First-principles data

## Pt₂Ni₂SiGe₃ (Pm), (001) biaxial strain, ε = -3%
PBEsol results
cell length a: 5.283 Å
cell parameter along the b axis: 3.445 Å
lattice parameter c: 6.160 Å
ρ: 11.16 g cm⁻³
average nearest-neighbor distance: 2.351 Å
d_min(Ge–first shell): 2.295 Å